1. In4P3As (space group P3m1): r²SCAN+D3(BJ)-ATM formation energy per atom -0.36 eV per atom
2. ordered Hg0.4Zn0.6S0.8Se0.2 (space group I-4m2), neutral Se antisite on the Hg site (Se_Hg), relative to the pure elements, supercell of 30 atoms: PBEsol formation energy E_f 1.91 eV
3. Al4Fe7Ga (space group P-3m1), Sn incorporated on the Al sublattice (Sn_Al) (next to 1 Al, 10 Fe and 3 Ga), site fraction 1/12: HSE06 (remark: doubtful: the run may have ended in a false, metastable or unconverged electronic or spin state) electronic density of states near the Fermi level (within about 0.4 eV) 0.266 states/eV per atom, degree of spin polarisation around EF -33.93 %, cell spin magnetic moment 51.99 μ_B, largest on-site spin moment 2.856 μ_B
4. ordered Ag2CdGeSe0.5S0.5Te3 (space group Pm): HSE12 (remark: doubtful: it includes the strain energy of another functional's geometry) excess enthalpy over a mechanical mixture of Ama2 Ag2CdGeSeTe3 and Ama2 Ag2CdGeSTe3 -0.363 meV atom⁻¹
5. Nb5W3 (space group Cmmm): PBEsol volume 16.7 Å3/atom
6. Pd8Ta (space group I4/mmm): r2SCAN volume 15.0 Å3/atom
7. AlCo2NiPt2 (space group C2/m): MACE-MPA-0 (machine-learned potential) volume 13.1 Å3/atom
8. CrTa8 (110) surface (space group I4/mmm), t_film = 20.6 Å: r²SCAN+rVV10 work function 4.96 eV
9. CuIrNi6 (space group P4/mmm), Fe incorporated on the Ni sublattice (Fe_Ni) (next to 4 Ir and 8 Ni), site fraction 1/24: SevenNet-0 (machine-learned potential) substitutional energy -0.03 eV
10. BaScCuSe3 (space group Cmcm): HSE06 computed band gap 1.49 eV
11. Al13Mg3 (space group Amm2), neutral missing Al atom (V_Al) (site 7 of 7), 32-atom host supercell: r2SCAN average outward relaxation of the first-neighbor shell around the defect -0.021 Å, maximum host-atom displacement 0.145 Å
12. Ga2SiS (space group I-42d), (110) surface, 11.7 Å film: PBEsol electron affinity χ 4.22 eV
13. CoFe2Mn2 (010) surface (space group Fmmm), t_film = 3.9 Å: SOGGA net magnetization 1.19 μB per atom
14. BaPd2Al9 (space group P6/mmm), Pt substituting for Pd, 1 in 4: OFR2 electronic density of states near the Fermi level (within about 0.4 eV) 0.359 states/eV per atom
15. Sr3CaS4 (space group P4/mmm), (110) surface, 8.8 Å film: HISS (remark: doubtful: it includes the strain energy of another functional's geometry) specific surface energy 0.43 J m⁻²
16. BaCuNiP4 (space group I-4m2): PBEsol+DMFT maximum PM-phase persistent d-shell moment 0.041 μ_B, maximum instantaneous local moment of a d shell 0.957 μ_B, m*/m_band 1.093